DFT results

Be2Si2PAs3 (C2, no. 5)
functional: r2SCAN+D3(BJ)
calculated widest gap near the Fermi level: 1.255 eV
calculated gap between filled and empty levels: 1.255 eV

RbMgBO3 (P213), neutral O vacancy, 24-atom cell
functional: HSE06
calculated widest gap near the Fermi level: 3.714 eV
calculated gap between filled and empty levels: 3.714 eV

SiP2O7 (P21/c), neutral O vacancy (site 2 of 4), 40-atom cell
functional: HSE06
calculated widest gap near the Fermi level: 5.633 eV
calculated gap between filled and empty levels: 5.633 eV

ZrS2Br2, Sb on the S site (SbS) (site 1 of 2) in a sheet, 8.33% Sb doping
functional: HSE06
calculated widest gap near the Fermi level: 1.220 eV
calculated gap between filled and empty levels: 1.220 eV
net spin moment of the cell: 1 μB
largest spin moment on one atom: 0.181 μB